formula & system & method & result \\
\hline
layered hexagonal ZnO alloyed with Mg (25% of the cation sublattice), flat layers imposed & fully relaxed, single Zn36Mg12O48 SQS & r2SCAN+rVV10 & effective CN of Zn 4.6; d_mean(Zn), bond length 2.033 angstrom; effective CN of Mg 4.8; d_mean(Mg), bond length 2.028 angstrom; effective CN of O 4.6; d_mean(O), bond length 2.032 angstrom \\
wurtzite ZnO with Li on 25% of the cation sites and Ga on 25% of the cation sites & stress-free, one quasi-random Zn24Li12Ga12O48 cell & r2SCAN+rVV10 & effective CN of Zn 3.8; d_mean(Zn), bond length 1.956 angstrom; effective CN of Li 3.8; d_mean(Li), bond length 1.942 angstrom; effective CN of Ga 3.8; d_mean(Ga), bond length 1.853 angstrom \\
ZnO (wurtzite), Be content 41.7% of cation sites & fully relaxed, single Zn28Be20O48 SQS & r2SCAN+rVV10 & effective CN of Zn 4.0; d_mean(Zn), bond length 1.948 angstrom; effective CN of Be 3.9; d_mean(Be), bond length 1.682 angstrom; effective CN of O 3.3; d_mean(O), bond length 1.781 angstrom \\
layered hexagonal (held flat) Zn0.67Mg0.33O with uncompensated vacancies on 2.08% of the O sites & stress-free, one quasi-random Zn32Mg16O47 cell & r2SCAN+rVV10 & effective CN of Zn 4.5; d_mean(Zn), bond length 2.037 angstrom; effective CN of Mg 4.8; d_mean(Mg), bond length 2.027 angstrom; effective CN of O 4.7; d_mean(O), bond length 2.033 angstrom \\